{"compound": "CrB-type ZrAl", "space_group": "Cmcm, orthorhombic", "system": "He_{i}", "method": "DFT (r2SCAN)", "binding energy (BE) of one additional He atom [eV]": -2.29, "relaxation volume Ω_rel of an interstitial helium atom [Å^3]": 4.4, "M_tot(host cell + one He atom) − M_tot(host cell) [μ_B]": 0.00}
{"compound": "ZrTi2Ga", "space_group": "Cmcm, orthorhombic", "system": "He_{i}", "method": "DFT (r2SCAN)", "binding energy (BE) of one additional He atom [eV]": -1.87, "relaxation volume Ω_rel of an interstitial helium atom [Å^3]": 3.8, "M_tot(host cell + one He atom) − M_tot(host cell) [μ_B]": 0.02}
{"compound": "Ti2Nb3Ge3", "space_group": "P3, trigonal", "system": "He_{i}", "method": "DFT-LDA", "binding energy (BE) of one additional He atom [eV]": -1.25, "relaxation volume Ω_rel of an interstitial helium atom [Å^3]": 3.1, "M_tot(host cell + one He atom) − M_tot(host cell) [μ_B]": 0.00}
{"compound": "clinoenstatite (magnesium metasilicate)", "system": "He_{i}", "method": "DFT (r2SCAN)", "binding energy (BE) of one additional He atom [eV]": -1.04, "relaxation volume Ω_rel of an interstitial helium atom [Å^3]": 5.2, "M_tot(host cell + one He atom) − M_tot(host cell) [μ_B]": 0.00}